{"compound": "Cs₂ZnPH", "space_group": "P2₁/m", "method": "r²SCAN+rVV10", "electron m* (∥ b) [m_e]": 0.49, "electron effective mass along [101] [m_e]": 0.65, "effective mass of electrons at an angle of 19° to [101̄] [m_e]": 1.2}